First-principles data

compound & case & theory & remark & result \\
\hline
Si–O bond cleavage by aqueous OH⁻ at Si(OH)2-O in the Si(OH)2O(SiH2O) ring (a cluster model of strained SiO2) & 3 additional explicit water molecules, 1 M etchant, associative mechanism & PBE0-D3(BJ)/SMD//B3LYP-D4 & this method missed its lab check & Gibbs free energy of association of the separated reactants into the reactant complex at 25 °C -32.2 kJ mol⁻¹; ΔG for forming the first intermediate, an adduct, from the separate reactants at 25 °C 8.4 kJ mol⁻¹; G(TS2) − G(separated reactants) for H transfer at 25 °C 11.6 kJ mol⁻¹; Gibbs free energy of the second intermediate (adduct) relative to the separated reactants at 25 °C 10.2 kJ mol⁻¹; Gibbs free energy of the third intermediate (adduct) relative to the separated reactants at 25 °C -49.1 kJ mol⁻¹; ΔG(TS4) vs. separated reactants (Si–O cleavage, 25 °C) -45.7 kJ mol⁻¹ \\
the aqueous cleavage of the Si-N bond of Si(OH)2-NH in the ring Si(OH)2NH(SiH2NH)3 (a cluster model of silicon nitride) by water (helped by H3PO4) & 3 further explicit waters, etchant at 1 mol/L, associative path & ωB97M-V/SMD//B3LYP-D4 & this method missed its lab check & Gibbs free energy of association of the separated reactants into the reactant complex at 25 °C 29.8 kJ mol⁻¹; free energy of the Si–O bond-forming transition state TS1 relative to the isolated reactants at 25 °C 48.4 kJ mol⁻¹; ΔG for forming the first intermediate, an adduct, from the separate reactants at 25 °C 36.4 kJ mol⁻¹; G(TS2) − G(separated reactants) for H transfer at 25 °C 57.4 kJ mol⁻¹; Gibbs free energy of the second intermediate (adduct) relative to the separated reactants at 25 °C 37.4 kJ mol⁻¹; Gibbs free energy of TS3 (Si-N bond cleavage) relative to the separated reactants at 25 °C 44.5 kJ mol⁻¹ \\
Si-H oxidation step for SiGe in aqueous PAA (peracetic acid) modeled with the Si(GeH3)F2-H cluster & stepwise oxidative pathway, 1 M etchant, 3 added explicit waters & ωB97M-V/SMD//B3LYP-D4 & this method missed its lab check & Gibbs free energy of association of the separated reactants into the reactant complex at 25 °C 23.0 kJ mol⁻¹; activation free energy ΔG‡ from the isolated reactants to TS1 at 25 °C (H transfer with formation of the Si-O bond) 31.8 kJ mol⁻¹; Gibbs free energy change for forming the intermediate adduct from the separated reactants at 25 °C 31.2 kJ mol⁻¹; ΔG(25 °C) for separated reactants → TS2 (Si–H and O–O cleavage with H–O formation and H transfer) 75.5 kJ mol⁻¹; G(product complex) − G(separated reactants) at 25 °C -441.3 kJ mol⁻¹ \\
aqueous cleavage of the P-O bond of PO(OH)2-OPO(OH)2 (a cluster model of phosphosilicate glass) by water (helped by H3PO4) & reactants plus 3 explicit H2O, etchant conc. 1 M, direct non-adduct route & ωB97M-V/SMD//B3LYP-D4 & this method missed its lab check & Gibbs free energy of association of the separated reactants into the reactant complex at 25 °C -37.1 kJ mol⁻¹; relative free energy of the TS (P-O formation, P-O cleavage and 2 H transfers, separated reactants = 0, 25 °C) 77.2 kJ mol⁻¹; G(product complex) − G(separated reactants) at 25 °C -60.0 kJ mol⁻¹ \\
aqueous cleavage of the Si-O bond of Si(OH)2-O in the ring Si(OH)2O(Si(OH)2O)3 (a cluster model of SiO2) by F⁻ & 3 additional explicit water molecules, 1 M etchant, associative mechanism & ωB97M-V/C-PCM//B3LYP-D4 & this method missed its lab check & Gibbs free energy of association of the separated reactants into the reactant complex at 25 °C -26.1 kJ mol⁻¹; free energy of the Si–F bond-forming transition state TS1 relative to the isolated reactants at 25 °C 5.8 kJ mol⁻¹; Gibbs free energy change for forming the intermediate adduct from the separated reactants at 25 °C -9.5 kJ mol⁻¹; ΔG of TS2 vs. separated reactants (Si–O cleavage, 25 °C) 25.3 kJ mol⁻¹; G(product complex) − G(separated reactants) at 25 °C -5.3 kJ mol⁻¹ \\
oxidation of the Si–Ge bond in the SiGe cluster model Si(GeH3)(OH)2-GeH3 by HOCl in aqueous solution & stepwise oxidative pathway, 1 M etchant, 3 added explicit waters & r²SCAN-D4/SMD//B3LYP-D4 & this method missed its lab check & Gibbs free energy of association of the separated reactants into the reactant complex at 25 °C 17.2 kJ mol⁻¹; Gibbs free energy change for forming the intermediate adduct from the separated reactants at 25 °C 51.2 kJ mol⁻¹; Gibbs energy of the second transition state relative to the separated reactants (Ge-O forms, Si-Ge breaks and O-Cl breaks, 25 °C) 49.1 kJ/mol; G(product complex) − G(separated reactants) at 25 °C -394.4 kJ mol⁻¹ \\
aqueous-phase scission of the silicon–oxygen bond in SiF3-OSi(OH)2F (a molecular model for SiO2) by the F⁻ ion & 3 additional explicit water molecules, 1 M etchant, associative mechanism & r²SCAN-D4/SMD//B3LYP-D4 & this method missed its lab check & Gibbs free energy of association of the separated reactants into the reactant complex at 25 °C -3.5 kJ mol⁻¹; ΔG for forming the first intermediate, an adduct, from the separate reactants at 25 °C -52.4 kJ mol⁻¹; Gibbs energy at 25 °C of the second transition state, where the silicon–oxygen bond forms, referenced to infinitely separated reactants -27.6 kJ mol⁻¹; Gibbs free energy of the second intermediate (adduct) relative to the separated reactants at 25 °C -44.6 kJ mol⁻¹; TS3 free energy relative to infinitely separated reactants (Si–O scission with 2 H transfers, T = 25 °C) -15.0 kJ mol⁻¹; G(product complex) − G(separated reactants) at 25 °C -42.5 kJ mol⁻¹ \\
the aqueous cleavage of the Zr-O bond of ZrF3-OZr(OH)3 (a cluster model of ZrO2) by HF & 3 further explicit waters, etchant at 1 mol/L, a path on which the metal first binds the new group & ωB97M-V/SMD//B3LYP-D4 & this method missed its lab check; includes the metal's uptake of water; the metal may hold too few waters; forms with a further bridge, which can be much lower, were left out & Gibbs free energy of association of the separated reactants into the reactant complex at 25 °C -91.5 kJ mol⁻¹; activation free energy ΔG‡ from the isolated reactants to TS1 at 25 °C (H transfer with formation of the Zr-F bond) -64.0 kJ mol⁻¹; Gibbs free energy change from the separated reactants to the bond-intact intermediate bearing a new non-water ligand on the metal center at 25 °C -150.7 kJ mol⁻¹; ΔG of TS2 vs. separated reactants (Zr–O cleavage, 25 °C) -93.7 kJ mol⁻¹; G(product complex) − G(separated reactants) at 25 °C -101.8 kJ mol⁻¹ \\
the aqueous cleavage of the Si-O bond of SiF3-OPO(OH)2 (a cluster model of phosphosilicate glass) by acid hydrolysis with H3O⁺ & 3 further explicit waters, etchant at 1 mol/L, associative path & r²SCAN-D4/SMD//B3LYP-D4 & this method missed its lab check; probably too high, as the hydronium must stay beside the bond & Gibbs free energy of association of the separated reactants into the reactant complex at 25 °C 3.9 kJ mol⁻¹; free energy of the Si–O bond-forming transition state TS1 relative to the isolated reactants at 25 °C 21.8 kJ mol⁻¹; ΔG for forming the first intermediate, an adduct, from the separate reactants at 25 °C 5.5 kJ mol⁻¹; Gibbs free energy of the second intermediate (adduct) relative to the separated reactants at 25 °C -7.8 kJ mol⁻¹; ΔG(TS3, Si–O cleavage + H transfer) vs. separated reactants at 25 °C 19.4 kJ mol⁻¹; G(product complex) − G(separated reactants) at 25 °C 0.6 kJ mol⁻¹ \\
the aqueous cleavage of the Al-O bond of AlF2(H2O)-OAl(OH)2(H2O) (a cluster model of Al2O3) by HF with H3O⁺ & 3 further explicit waters, etchant at 1 mol/L, its parts already together, a path on which the metal first binds the new group & LC-ωPBE-D3(BJ)/SMD//B3LYP-D4 & this method missed its lab check; includes the metal's uptake of water; the metal may hold too few waters; forms with a further bridge, which can be much lower, were left out & Gibbs free energy of association of the separated reactants into the reactant complex at 25 °C -41.2 kJ mol⁻¹; free energy of the Al–F bond-forming transition state TS1 relative to the isolated reactants at 25 °C -1.4 kJ mol⁻¹; Gibbs free energy change from the separated reactants to the bond-intact intermediate bearing a new non-water ligand on the metal center at 25 °C -66.2 kJ mol⁻¹; ΔG of TS2 vs. separated reactants (Al–O cleavage, 25 °C) -30.3 kJ mol⁻¹; G(product complex) − G(separated reactants) at 25 °C -37.8 kJ mol⁻¹ \\
B–N bond cleavage in B(OH)2-NHSiH3 (a cluster model of SiBN) by HF in aqueous solution & 3 additional explicit water molecules, 1 M etchant, associative mechanism & LC-ωPBE-D3(BJ)/SMD//B3LYP-D4 & this method missed its lab check & Gibbs free energy of association of the separated reactants into the reactant complex at 25 °C 22.6 kJ mol⁻¹; activation free energy ΔG‡ from the isolated reactants to TS1 at 25 °C (H transfer with formation of the B-F bond) 72.7 kJ mol⁻¹; ΔG for forming the first intermediate, an adduct, from the separate reactants at 25 °C 52.0 kJ mol⁻¹; free energy of the second transition state (2 hydrogen transfers) with respect to the isolated reactants at 25 °C 52.8 kJ mol⁻¹; Gibbs free energy of the second intermediate (adduct) relative to the separated reactants at 25 °C -3.0 kJ mol⁻¹; Gibbs free energy of TS3 (B-N bond cleavage) relative to the separated reactants at 25 °C 18.1 kJ mol⁻¹ \\
OH⁻ attack on an YCl2(H2O)-OY(OH)2(H2O) cluster representing Y2O3 with Y–O bond rupture in aqueous medium & hydrolytic pathway, 1 M etchant, 3 added explicit waters & ωB97M-V/C-PCM//B3LYP-D4 & this method missed its lab check; includes the metal's uptake of water; the metal may hold too few waters; forms with a further bridge, which can be much lower, were left out & Gibbs free energy of association of the separated reactants into the reactant complex at 25 °C -161.2 kJ mol⁻¹; G(product complex) − G(separated reactants) at 25 °C -81.5 kJ mol⁻¹ \\
aqueous oxidation of the Si-Si bond of SiH2-SiH2 in the ring SiH2(SiH2)3 (a cluster model of amorphous silicon) by HO2⁻ & stepwise oxidative pathway, 1 M etchant, 3 added explicit waters & ωB97M-V/SMD//B3LYP-D4 & this method missed its lab check & Gibbs free energy of association of the separated reactants into the reactant complex at 25 °C 17.1 kJ mol⁻¹; free energy of the Si–O bond-forming transition state TS1 relative to the isolated reactants at 25 °C 23.0 kJ mol⁻¹; Gibbs energy at 25 °C of intermediate 1 (bond not yet cleaved) with respect to the infinitely separated reactants 2.3 kJ mol⁻¹; Gibbs energy change from the separated reactants to transition state 2 (Si–Si bond scission) at 25 °C 8.4 kJ mol⁻¹; G(INT2) − G(separated reactants) at 25 °C (bond cleaved, no new bond in its place) -13.3 kJ mol⁻¹; Gibbs energy of the third transition state relative to the separated reactants (Si-O forms and O-O breaks, 25 °C) 26.0 kJ/mol \\
reaction of F⁻(aq) with the low-k SiOCH model cluster Si(CH3)3-CH3 that breaks the Si–C bond & reactants plus 3 explicit H2O, etchant conc. 1 M, direct non-adduct route & PBE0-D3(BJ)/SMD//B3LYP-D4 & this method missed its lab check & Gibbs free energy of association of the separated reactants into the reactant complex at 25 °C 28.8 kJ mol⁻¹; Gibbs energy of the transition state relative to the separated reactants (Si-F forms, Si-C breaks and 2 H transfers, 25 °C) 202.5 kJ/mol; G(product complex) − G(separated reactants) at 25 °C 2.2 kJ mol⁻¹ \\
reaction SiH2(OH)-SiH2SiH3 + H2O (Si-Si cleavage, aqueous, Si cluster model) & 3 additional explicit water molecules, pure water, direct pathway without an adduct & PBE0-D3(BJ)/SMD//B3LYP-D4 & this method missed its lab check & Gibbs free energy of association of the separated reactants into the reactant complex at 25 °C 10.1 kJ mol⁻¹; free-energy barrier from the infinitely separated reactants to the first TS at 25 °C (Si–O bond formation, Si–Si bond rupture and H transfer) 91.4 kJ mol⁻¹; relative free energy of the post-cleavage intermediate carrying a new group on its center (25 °C, sum of isolated reactants set to zero) 66.2 kJ mol⁻¹; free energy of the second transition state (2 hydrogen transfers) with respect to the isolated reactants at 25 °C 67.1 kJ mol⁻¹; G(product complex) − G(separated reactants) at 25 °C -65.4 kJ mol⁻¹ \\
splitting of the silicon model compound Si(SiH3)F2-SiH3 at the Si-Si bond by HF in water & 2 additional explicit water molecules, 1 M etchant, associative mechanism & LC-ωPBE-D3(BJ)/SMD//B3LYP-D4 & this method missed its lab check & Gibbs free energy of association of the separated reactants into the reactant complex at 25 °C 28.4 kJ mol⁻¹; activation free energy ΔG‡ from the isolated reactants to TS1 at 25 °C (H transfer with formation of the Si-F bond) 33.7 kJ mol⁻¹; Gibbs free energy change for forming the intermediate adduct from the separated reactants at 25 °C 31.6 kJ mol⁻¹; ΔG‡ measured from the separated reactants at 25 °C (TS2: Si–Si scission and H transfer) 105.3 kJ mol⁻¹; G(product complex) − G(separated reactants) at 25 °C -83.5 kJ mol⁻¹ \\